crystal	space group	theory	remark	magnetic moment per atom [μB per atom]
zinc metasilicate ilmenite	-	HSE06	-	0.0
Lu2Se3 (lutetium(III) selenide)	Ia-3, No. 206	r2SCAN	-	0.0
ScGe2VSe6	F222	r²SCAN+rVV10	-	0.0
LiZnSnSbO6	R3	r²SCAN+rVV10	-	0.0
ordered Cs0.5Li0.5I	Cmc21, No. 36	r²SCAN+rVV10	-	0.0
NaF2	Pnnm, No. 58	HSE06	the magnetic order is undecided	0.3
NaYPt6Ag2B2	P6/mmm, No. 191	r2SCAN	-	0.0
PtCu6Ga	Fm-3m, No. 225	r2SCAN	-	0.0